DD-r2SCANH with spin-orbit coupling run on MgBe2As2 (space group P-3m1) finished: excess of the least direct gap over the band gap by DD-r2SCANH = 2.09 eV
DD-r2SCANH with spin-orbit coupling run on In2S3 (space group R-3c) finished: excess of the least direct gap over the band gap by DD-r2SCANH = 0.23 eV